Ca4N2S (Pnma), carriers: holes by HSE06 with spin-orbit coupling where it matters, at 300 K => HSE06 density-of-states hole mass mdh 2.33 m₀
Ba2TiSi2O8(100) (P4bm) on a CaF2(111) (Fm-3m) substrate by r2SCAN+rVV10 with HSE06 band edges => valence band offset of the film with respect to the substrate 2.02 eV, conduction band offset of the film with respect to the substrate -1.61 eV
Pd2B(110) (Pnnm) grown on In2Se3(10-10) (P61) by r2SCAN+rVV10 (remark: this method failed a lab check: work of separation) => work of separation W_sep 1.25 J m-2
YCuS2(100) (Pnma) on a Si(100) (Fd-3m) substrate, fit 3 by r2SCAN+rVV10 with HSE06 band edges => valence band offset of the film with respect to the substrate -1.10 eV, conduction band offset of the film with respect to the substrate 0.434 eV
Cu3VS4(110) (P-43m) on a Zn2V2O7(021) (C2/m) substrate by r2SCAN+rVV10 with HSE06 band edges => valence band offset of the film with respect to the substrate 2.59 eV, conduction band offset of the film with respect to the substrate 1.14 eV
hexagonal InGaO3 (21-30) surface by DFT (r2SCAN) => surface formation energy 1.36 J m-2
Ba2Zn3As2O2 (I4/mmm) by HSE06 with spin-orbit coupling where it matters, averaged at 300 K, over all directions => average hole effective mass (HSE06) 0.43 m₀
Hf5Ge3 on Ge(001) by r2SCAN with HSE06 band edges => n-SBH 0.748 eV, p-SBH -0.0952 eV
GeTe(11-20) (R3m) on a SiO2(01-11) (P3221) substrate, fit 3 by r2SCAN+rVV10 with HSE06 band edges => valence band offset of the film with respect to the substrate 4.49 eV, conduction band offset of the film with respect to the substrate -2.67 eV
amorphous Ga2O3 on GaN by r2SCAN with hybrid band edges (remark: a learned potential made the glass) => valence band offset (barrier for holes from the semiconductor into the insulator) 1.08 eV; vs measured: the interface of GaN with Ga2O3: valence band offset 1.4 eV (GaN's edge is the higher, polycrystalline Ga2O3, by oxidation, XPS Kraut method)
junction between CaHf0.75Sn0.25O3 and BaTiO3, strained to SrTiO3 (001) by a dielectric-dependent hybrid + SOC => valence band offset of the first layer with respect to the second layer -0.815 eV, theoretical band gap of the first layer 6.85 eV, theoretical band gap of the second layer 3.20 eV
Al3Sc(111) coating on NaCl(110) by r2SCAN+rVV10 with HSE06 band edges => n-SBH 2.51 eV
InGaP2(100) (P-4m2) [zincblende (110)] grown on BaTiO3(100) (P4mm), fit 4 by r2SCAN+rVV10 => work of separation W_sep 0.845 J m-2, shortest distance across the interface 2.26 angstrom, interfacial dipole shift 0.289 eV
BeTe(110) (F-43m) on a Ba2ZnN2(101) (I4/mmm) substrate, fit 3 by r2SCAN+rVV10 with HSE06 band edges => valence band offset of the film with respect to the substrate -1.46 eV, conduction band offset of the film with respect to the substrate -0.264 eV
NaHF2(01-12) (R-3m) on a Si(111) (Fd-3m) substrate by r2SCAN+rVV10 with HSE06 band edges => valence band offset of the film with respect to the substrate -5.84 eV, conduction band offset of the film with respect to the substrate 2.46 eV
2D heterostructure ScOBr/Mo0.25W0.75Se2 by r2SCAN+rVV10 => interlayer binding energy 12.3 meV/Å², interlayer separation 3.55 angstrom, dipole-induced potential step at the interface -0.0892 eV